## clean Mo(110) surface, N atom (in C4H12NSi; bonded to 2 C and Si, and to Mo of the surface) of reacted SiMe3(NMe2) (split into C4H12NSi (on Mo) and CH3 (on Mo)), coverage 0.89 per nm²
r²SCAN ΔSCF on r²SCAN+rVV10 geometries results
remark: not checked against measurements; other products may be lower
core-level N 1s binding-energy shift (relative to N bonded to 2 C and Si in gaseous SiMe3(NMe2), after adding the adsorbate-free surface's work function): 0.04 eV
initial-state part of the N 1s shift (relative to N bonded to 2 C and Si in gaseous SiMe3(NMe2), after adding the adsorbate-free surface's work function): 2.68 eV
final-state (screening) part of the N 1s shift (relative to N bonded to 2 C and Si in gaseous SiMe3(NMe2), after adding the adsorbate-free surface's work function): -2.64 eV

## OH-terminated amorphous HfO2 (6.7 OH nm⁻²), N atom (bonded to C and N, and to Hf of the surface) of intact adsorbed 1,2,4-triazole, coverage 0.84 per nm²
PBEsol ΔSCF on r²SCAN+rVV10 geometries results
remark: not checked against measurements; one small patch, and a learned potential made the glass
core-level N 1s binding-energy shift (relative to N bonded to C and N in gaseous triazole): -0.74 eV

## beta-Si3N4 in P63/m, Ti on Si's site, charge 0, atom: N with 3 Si at 1.75 Å, 3.0 Å from the defect
r²SCAN ΔSCF results
remark: such values missed their lab check
core-level N 1s binding-energy shift (relative to the same site in the perfect crystal): 0.16 eV
core-level N 1s binding-energy shift (relative to the mean over N's sites in the perfect crystal): 0.26 eV
initial-state part of the N 1s shift (relative to the same site in the perfect crystal): 0.25 eV
final-state (screening) part of the N 1s shift (relative to the same site in the perfect crystal): -0.09 eV

## silicon (100) surface (2×1) whose dimers each carry one hydrogen atom and one OH group, with all the groups on the same side of the row, N atom (in C8H25N4Zr; bonded to 2 C and Zr; one of 3 alike) of reacted Zr(NMe2)4 (turned into C8H25N4Zr (with H from the slab, on O)), coverage 0.85 per nm²
HSE06 ΔSCF on r²SCAN+rVV10 geometries results
remark: not checked against measurements; other products may be lower
core-level N 1s binding-energy shift (relative to N bonded to 2 C and Zr in gaseous Zr(NMe2)4): -0.46 eV

## amorphous Al2O3 bearing 7.2 fluorine atoms per square nanometer, N atom (bonded to N and O) of intact adsorbed N2O, coverage 0.90 per nm²
r²SCAN ΔSCF on r²SCAN+rVV10 geometries results
remark: not checked against measurements; one small patch, and a learned potential made the glass; the surface is metastable, as it has a lower form; less sure, as electrons probably drifted into a level that the hole pulls down
core-level N 1s binding-energy shift (relative to N bonded to N and O in gaseous N2O): 0.34 eV
final-state (screening) part of the N 1s shift (relative to N bonded to N and O in gaseous N2O): -1.45 eV

## Si3N4 on (111)-oriented Si, N atom (bonded to 3 Si at 1.75 to 1.83 Å; 5.5 Å into the amorphous Si3N4 from the interface) in a stack
HSE06 ΔSCF results
remark: atoms' shifts narrowly missed their lab check; one small model of the interface
core-level N 1s binding-energy shift (relative to the mean line inside the amorphous Si3N4): 0.40 eV

## Al0.25Ga0.75N(0001)–Al2O3 interface structure, N atom (bonded to 4 Ga at 1.93 to 1.95 Å; 1.5 Å into the Al0.25Ga0.75N from the interface at the Ga face (0001) of Al0.25Ga0.75N) in a stack
PBEsol ΔSCF on HSE06 geometries results
remark: atoms' shifts narrowly missed their lab check; one small model of the interface; the glass has partly ordered
core-level N 1s binding-energy shift (relative to the mean line inside the Al0.25Ga0.75N): 0.14 eV
initial-state part of the N 1s shift (relative to the mean line inside the Al0.25Ga0.75N): 0.15 eV
final-state (screening) part of the N 1s shift (relative to the mean line inside the Al0.25Ga0.75N): -0.01 eV

## uncovered (111) face of CoSi2 with a terminal silicon–cobalt–silicon trilayer, N atom (bonded to 2 C and Si, and to Si of the surface; one of 2 alike) of intact adsorbed SiH2(NMe2)2, coverage 0.91 per nm²
r²SCAN ΔSCF on r²SCAN+rVV10 geometries results
remark: not checked against measurements; partly dissociated, with a bond stretched by over 18%
core-level N 1s binding-energy shift (relative to N bonded to 2 C and Si in gaseous SiH2(NMe2)2, after adding the adsorbate-free surface's work function): -0.02 eV
initial-state part of the N 1s shift (relative to N bonded to 2 C and Si in gaseous SiH2(NMe2)2, after adding the adsorbate-free surface's work function): 2.61 eV
final-state (screening) part of the N 1s shift (relative to N bonded to 2 C and Si in gaseous SiH2(NMe2)2, after adding the adsorbate-free surface's work function): -2.63 eV

## wurtzite AlN in P63mc, Ge on Al's site next to interstitial N, charge -2, atom: N with 1 Ge at 1.76 Å and 4 Al at 2.03 to 2.09 Å, part of the defect
r²SCAN ΔSCF results
remark: such values missed their lab check
core-level N 1s binding-energy shift (relative to the perfect crystal): -2.42 eV
initial-state part of the N 1s shift (relative to the perfect crystal): -2.09 eV
final-state (screening) part of the N 1s shift (relative to the perfect crystal): -0.33 eV

## bare NiSi(010), in the setting Pnma, whose b is the shortest axis, N atom (bonded to O and Co, and to Si and Ni of the surface) of intact adsorbed Co(CO)3(NO), coverage 0.89 per nm²
PBEsol ΔSCF on r²SCAN+rVV10 geometries results
remark: not checked against measurements; the thin slab distorts; the surface is metastable, as it has a lower form; partly dissociated, with a bond stretched by over 18%; a bond of the surface opens
core-level N 1s binding-energy shift (relative to N bonded to O and Co in gaseous Co(CO)3(NO), after adding the adsorbate-free surface's work function): -4.98 eV

## α-cristobalite SiO2(101) with 4.9 single silanols per nm², N atom (in a molecule with no bond to the surface; bonded to 2 C; accepting an H bond from O) of intact adsorbed 1,2,4-triazole, coverage 0.61 per nm²
HSE06 ΔSCF on r²SCAN+rVV10 geometries results
remark: not checked against measurements
core-level N 1s binding-energy shift (relative to N bonded to 2 C in gaseous triazole): 0.44 eV

## bare RuAl (110) substrate, N atom (bonded to H and 2 C, and to Al of the surface) of intact adsorbed pyrrole, coverage 1.00 per nm²
r²SCAN ΔSCF on r²SCAN+rVV10 geometries results
remark: not checked against measurements
core-level N 1s binding-energy shift (relative to N bonded to H and 2 C in gaseous pyrrole, after adding the adsorbate-free surface's work function): -1.81 eV
initial-state part of the N 1s shift (relative to N bonded to H and 2 C in gaseous pyrrole, after adding the adsorbate-free surface's work function): 1.04 eV
final-state (screening) part of the N 1s shift (relative to N bonded to H and 2 C in gaseous pyrrole, after adding the adsorbate-free surface's work function): -2.85 eV

## hexagonal gallium nitride, P dopant on a N site next to a native Ga interstitial, charge +3, atom: N with 5 Ga at 1.98 to 2.11 Å, 2.0 Å from the defect
HSE06 ΔSCF on r²SCAN geometries results
remark: such values missed their lab check
core-level N 1s binding-energy shift (relative to the perfect crystal): 1.82 eV

## model 2 of the SiO2/Si3N4 interface, N atom (bonded to 3 Si at 1.73 to 1.77 Å; 3.2 Å from the defect's centre; 5.2 Å into the amorphous Si3N4 from the interface) at a Si dangling bond (backed by three N) (charge -1; 5.4 Å into the amorphous Si3N4 from the interface) in a stack
PBEsol ΔSCF on HSE06 geometries results
remark: atoms' shifts narrowly missed their lab check; one small model of the interface; the defect has rebonded away from its first site
core-level N 1s binding-energy shift (relative to the same atom without the defect): -0.21 eV
initial-state part of the N 1s shift (relative to the same atom without the defect): -0.21 eV
final-state (screening) part of the N 1s shift (relative to the same atom without the defect): 0.00 eV

## periclase (magnesium oxide), N dopant on an O site next to a H interstitial, charge 0, atom: N with 1 H at 1.01 Å and 6 Mg at 2.10 to 2.21 Å, part of the defect
HSE06 ΔSCF on r²SCAN geometries results
remark: such values missed their lab check
core-level N 1s binding-energy shift (relative to N on O's site at charge -1): 2.85 eV

## clean Rh(111) surface, N atom (in C4H12N2Si; bonded to 2 C and Si, and to Rh of the surface) of reacted SiH2(NMe2)2 (split into C4H12N2Si (on Rh) and 2 × H (on Rh)), coverage 1.01 per nm²
r²SCAN ΔSCF on r²SCAN+rVV10 geometries results
remark: not checked against measurements; other products may be lower
core-level N 1s binding-energy shift (relative to N bonded to 2 C and Si in gaseous SiH2(NMe2)2, after adding the adsorbate-free surface's work function): 0.03 eV
initial-state part of the N 1s shift (relative to N bonded to 2 C and Si in gaseous SiH2(NMe2)2, after adding the adsorbate-free surface's work function): 2.84 eV
final-state (screening) part of the N 1s shift (relative to N bonded to 2 C and Si in gaseous SiH2(NMe2)2, after adding the adsorbate-free surface's work function): -2.81 eV

## clean W(110) surface, N atom (in C6H17N3Si; bonded to 2 C and Si, and to W of the surface; N-C 1.47 to 1.48 Å, N-Si 1.85 Å, N-surface W 2.31 Å) of reacted SiH(NMe2)3 (split into C6H18N3Si (on W) and H (on W)), coverage 0.88 per nm²
r²SCAN ΔSCF on r²SCAN+rVV10 geometries results
remark: not checked against measurements; other products may be lower
core-level N 1s binding-energy shift (relative to N bonded to 2 C and Si in gaseous SiH(NMe2)3, after adding the adsorbate-free surface's work function): 0.27 eV
initial-state part of the N 1s shift (relative to N bonded to 2 C and Si in gaseous SiH(NMe2)3, after adding the adsorbate-free surface's work function): 2.77 eV
final-state (screening) part of the N 1s shift (relative to N bonded to 2 C and Si in gaseous SiH(NMe2)3, after adding the adsorbate-free surface's work function): -2.50 eV

## Si3N4 on GaN(1-100), N atom (bonded to 1 H at 1.02 Å and 2 Si at 1.69 to 1.71 Å; 5.0 Å into the amorphous Si3N4 from the interface) in a stack
HSE06 ΔSCF results
remark: atoms' shifts narrowly missed their lab check; one small model of the interface; includes this model's interface dipole
core-level N 1s binding-energy shift (relative to the mean line inside the GaN): 0.07 eV

## Si3N4 on the polar planes of Al0.25Ga0.75N, N atom (bonded to 3 Ga at 1.87 to 1.88 Å; 3.6 Å from the defect's centre; 0.8 Å into the Al0.25Ga0.75N from the interface at the N face (000-1) of Al0.25Ga0.75N) at a Si dangling bond (backed by three N) (charge 0; spin moment 1 μB; 1.0 Å into the amorphous Si3N4 from the interface at the N face (000-1) of Al0.25Ga0.75N) in a stack
HSE06 ΔSCF results
remark: atoms' shifts narrowly missed their lab check; one small model of the interface; the mean of any spin-split line
core-level N 1s binding-energy shift (relative to the same atom without the defect): 0.00 eV

## 4H-SiC in P63mc, P on C's site next to interstitial N, 4H polytype, charge 0, on the C site with 4 Si at 1.88 to 1.90 Å, atom: N with 1 C at 1.44 Å and 3 Si at 1.65 to 2.06 Å, part of the defect
r²SCAN ΔSCF results
remark: such values missed their lab check
core-level N 1s binding-energy shift (relative to N on C's site at charge +1): -2.69 eV
initial-state part of the N 1s shift (relative to N on C's site at charge +1): -2.78 eV
final-state (screening) part of the N 1s shift (relative to N on C's site at charge +1): 0.09 eV

## hydroxylated monoclinic ZrO2(-111), with 4.5 bridging OH per nm², N atom (in C4H13N2OZr; bonded to 2 C and Zr) of the adsorbed product of the step O-Zr(NMe2)3* + H2O → O-Zr(NMe2)2(OH)* + HNMe2 (earlier: Zr(NMe2)4 binds at O-H and loses NMe2 as HNMe2), coverage 0.75 per nm²
r²SCAN ΔSCF on r²SCAN+rVV10 geometries results
remark: not checked against measurements; the product may have lower forms
core-level N 1s binding-energy shift (relative to N bonded to 2 C and Zr in gaseous Zr(NMe2)4): -0.48 eV
initial-state part of the N 1s shift (relative to N bonded to 2 C and Zr in gaseous Zr(NMe2)4): 0.33 eV
final-state (screening) part of the N 1s shift (relative to N bonded to 2 C and Zr in gaseous Zr(NMe2)4): -0.81 eV

## cubic boron nitride, Ti dopant on a B site, charge +1, atom: N with 4 B at 1.57 Å, 3.0 Å from the defect
HSE06 ΔSCF on r²SCAN geometries results
remark: such values missed their lab check
core-level N 1s binding-energy shift (relative to the perfect crystal): 0.71 eV

## metal-insulator-metal stack (amorphous HfO2, TiN(001) electrodes, O excess of 5.2 atoms/nm²), N atom (bonded to 5 Ti at 2.01 to 2.12 Å; 3.0 Å from the defect's centre; 2.2 Å into the electrode from the electrode's outer plane) at F on N's site (in the electrode's outer plane) in a stack
PBEsol ΔSCF on r²SCAN geometries results
remark: atoms' shifts narrowly missed their lab check; one small model of the interface; the stack has a lower, rebuilt form; includes a wider rearrangement of the stack; atoms move off their sites
core-level N 1s binding-energy shift (relative to the same atom without the defect): -0.44 eV
initial-state part of the N 1s shift (relative to the same atom without the defect): -0.42 eV
final-state (screening) part of the N 1s shift (relative to the same atom without the defect): -0.02 eV

## clean Ru(0001) surface, N atom (bonded to O, and to 3 Ru of the surface) of intact adsorbed NO, coverage 0.99 per nm²
PBEsol ΔSCF on r²SCAN+rVV10 geometries results
remark: not checked against measurements
core-level N 1s binding-energy shift (relative to N bonded to 3 H in gaseous NH3, after adding the adsorbate-free surface's work function): -0.32 eV